Q: What does DFT-HSE06 give for the (10-10) surface plane of Al1 Hf1 Ni1 Pd1 [P63mc, no. 186] (10.8 Å film)?
A: The theoretical energy gap is 0.0 eV.